When CuAu3Ag2Zn8 (Pm, monoclinic) is calculated with PBEsol, the average DOS within approximately ±0.4 eV of the Fermi level is 0.247 states/eV per atom.

When a neutral Ge vacancy (VGe) in HgGeTe (P3m1, trigonal) (calculated in a cell of 27 atoms) is calculated with HISS, the average DOS within approximately ±0.4 eV of the Fermi level is 0.219 states/eV per atom.

When a Zr atom occupying a Nb lattice site (ZrNb) in diniobium carbide (P-3m1, trigonal) (1/18 substitution) is calculated with PBEsol, the average DOS within approximately ±0.4 eV of the Fermi level is 0.539 states/eV per atom.

When In5GaN5Sb (P3m1, trigonal) is calculated with WC, the average DOS within approximately ±0.4 eV of the Fermi level is 0.113 states/eV per atom.

We ran r2SCAN on Cd substituting for Ta in TaIrSi (Pnma) (1 in 8) and found that its average DOS within approximately ±0.4 eV of the Fermi level is 0.343 states/eV per atom.

When neutral antisite Sb on the Y sublattice (SbY) (next to 1 Ge, 2 Sb and 3 Se) in Y6Ge2SbSe3 (P-1, triclinic) (calculated in a cell of 36 atoms) is calculated with r²SCAN+D3(BJ), the average DOS within approximately ±0.4 eV of the Fermi level is 0.206 states/eV per atom.

We ran PBEsol on a Zn atom occupying a Ga lattice site (ZnGa) in Ba5InGa2 (Fmmm, orthorhombic) (1/8 substitution) and found that its average DOS within approximately ±0.4 eV of the Fermi level is 1.209 states/eV per atom.

When FeRh4AuGa2 (P4/mmm, tetragonal) is calculated with HSE06 (remark: doubtful: it relaxed to a cell whose proportions differ from the given one's by over 8%), the average DOS within approximately ±0.4 eV of the Fermi level is 0.284 states/eV per atom, the spin polarization near the Fermi level is -38.95 % and the largest local magnetic moment (spin contribution) is 3.690 μ_B.

We ran HSE12s on a Se atom occupying a S lattice site (SeS) (site 2 of 3) in Sc5GeS5 (C2/m, monoclinic) (1/20 substitution) and found that its average DOS within approximately ±0.4 eV of the Fermi level is 0.186 states/eV per atom.

When NbAsTe (C2/m, monoclinic) is calculated with HSE06, the average DOS within approximately ±0.4 eV of the Fermi level is 0.413 states/eV per atom.

We ran PBEsol on a neutral O interstitial defect (O_i) in LiPdH (P4/mmm, tetragonal) (calculated in a cell of 48 atoms) and found that its average DOS within approximately ±0.4 eV of the Fermi level is 0.145 states/eV per atom.

We ran r2SCAN on a Te atom occupying a Cu lattice site (TeCu) in CaCuO2 (P4/mmm, tetragonal) (1/8 substitution) and found that its average DOS within approximately ±0.4 eV of the Fermi level is 0.133 states/eV per atom.

We ran rev-vdW-DF2 on a neutral B interstitial defect (B_i) in Mg2Au9Zn (P4/mmm, tetragonal) (calculated in a cell of 24 atoms) and found that its average DOS within approximately ±0.4 eV of the Fermi level is 0.287 states/eV per atom.

We ran r2SCAN on MgZrAu6 (C2/m, monoclinic) and found that its average DOS within approximately ±0.4 eV of the Fermi level is 0.347 states/eV per atom.

When SrIr2Si2 (I4/mmm, tetragonal) is calculated with LDA, the average DOS within approximately ±0.4 eV of the Fermi level is 0.290 states/eV per atom.

We ran r2SCAN on Pd5In6 (C2/m, monoclinic) and found that its average DOS within approximately ±0.4 eV of the Fermi level is 0.326 states/eV per atom.

When LaTa2Ru3 (P4/mmm) is calculated with PBEsol, the average DOS within approximately ±0.4 eV of the Fermi level is 0.612 states/eV per atom.

We ran PBEsol on a neutral Pt-on-Zr antisite in ZrPtGa2 (Pnma) (32-atom cell) and found that its average DOS within approximately ±0.4 eV of the Fermi level is 0.354 states/eV per atom.

We ran r2SCAN on a neutral Hf vacancy (14-fold site) in Hf6VSb2 (P31m) (27-atom cell) and found that its average DOS within approximately ±0.4 eV of the Fermi level is 0.701 states/eV per atom.

When a neutral Pt vacancy (site 1 of 4) in Pt4Cu2Al9 (P3m1) (45-atom cell) is calculated with r2SCAN, the average DOS within approximately ±0.4 eV of the Fermi level is 0.187 states/eV per atom.

We ran PBEsol on a neutral O vacancy (VO) (6-fold site) in Mg6AlO8 (Fm-3m, cubic) (calculated in a cell of 60 atoms) and found that its average DOS within approximately ±0.4 eV of the Fermi level is 0.521 states/eV per atom.

We ran HSE06 on Nb6SnS8 (P-3, trigonal) and found that its average DOS within approximately ±0.4 eV of the Fermi level is 0.133 states/eV per atom.

We ran r2SCAN on neutral antisite N on the P sublattice (NP) in InB4N4P (R3m, rhombohedral) (calculated in a cell of 40 atoms) and found that its average DOS within approximately ±0.4 eV of the Fermi level is 0.117 states/eV per atom.

We ran vdW-DF-cx on PdSe (P42/m) and found that its average DOS within approximately ±0.4 eV of the Fermi level is 0.428 states/eV per atom.